Calculations on the reaction H(g) + H* → H2(g) (abstraction by a radical) at a surface Ga atom on H-terminated GaN(0001) (H on 3 of every 4 surface atoms, 1.05 nm² slab cell) with ωB97M-V//r2SCAN+rVV10 (remark: not checked against measurements) yield a reaction energy (from the separated reactants to the separated products) of -0.97 eV, a reaction energy (from the separated reactants to the adsorbed products, before desorption) of -1.23 eV and a desorption energy of the gaseous product of 0.26 eV.

Calculations on Pca2₁ ZrO2 with 3.12% Ca on cation sites, compensated by vacancies on 1.56% of O sites (film orientation (001), biaxial strain -2%, one Zr31CaO63 SQS, switching path: uniform, via Pbcm, oxygen through the cation planes) with HSE06 on r2SCAN+rVV10 geometries (remark: not checked against measurements) yield a switching barrier of 146.7 meV per formula unit.